First-principles data

We ran TM on Rh14SiGe (Fmm2, no. 42) (remark: doubtful: it includes the strain energy of another functional's geometry) and found that its energy of mixing from Rh7Ge and Rh7Si in the Pmm2 structure is -0.247 meV/atom.
We ran r²SCAN+SOC on a neutral missing hafnium atom (v_{Hf}) (site 1 of 2) in Nb3TaHf2N6 (P3m1, no. 156) (48-atom cell) and found that its density of states within about 0.4 eV of the Fermi level is 0.261 states/eV per atom.
We ran DFT-HSE06 on neutral tellurium on the tungsten site (Te_{W}) in MoTiW2Te8 (P1, no. 1) (24-atom cell) and found that its density of states within about 0.4 eV of the Fermi level is 0.395 states/eV per atom.
When Y6Ru8BiSb (P2/m) is calculated with MS-B86bl, the volume is 18.8 Å³ per atom.
When a (100)-oriented surface of SnGe4Si (I-4m2, no. 119) (8.2 Å film, hydrogen-capped) is calculated with MS1, the electron affinity is 3.40 eV.
When a neutral Sc-on-Al antisite in Sc3AgAl3Ge2 (P31m) (27-atom cell) is calculated with r²SCAN+SOC, the density of states within about 0.4 eV of the Fermi level is 0.531 states/eV per atom.
We ran rVV10 on tantalum-site chromium (Cr_{Ta}) (site 1 of 2) in 6R-tantalum(IV) sulfide (1 in 8) and found that its density of states within about 0.4 eV of the Fermi level is 0.479 states/eV per atom, its spin polarisation near the Fermi level is -5.04 %, its net spin moment of the cell is 2.9 μB and its largest spin moment on one atom is 2.451 μB.
We ran mBEEF on TlYGeBr6 (P312, no. 149) and found that its mean electron mass is 1.91 electron masses.
We ran PET-OMat-S+D3(BJ) (machine-learned potential) on a (010)-oriented surface of CsVO3 (caesium metavanadate) (Pbcm, no. 57) (6.1 Å film) and found that its surface energy is 0.24 J/m².
We ran MACE-MPA-0 (machine-learned potential) on NiZn2MgO4 (Cmmm, no. 65) and found that its volume is 9.9 Å³ per atom.
We ran DFT-PBEsol on a (11-20)-oriented surface of Cu3YP2 (P-3m1, no. 164) (5.9 Å film) and found that its surface energy is 1.29 J/m².
When a thin (101)-oriented layer of InZn2Hf3 (about 12 Å thick ({301} on the underlying tetragonal axes), with Al for the outermost Zn) is calculated with DFT-PBEsol, the mean distance to the nearest neighbour is 2.835 Å, the height between the outermost atoms is 10.53 Å and the distance from a replaced site to the nearest atom of the rest of the film is 2.755 Å.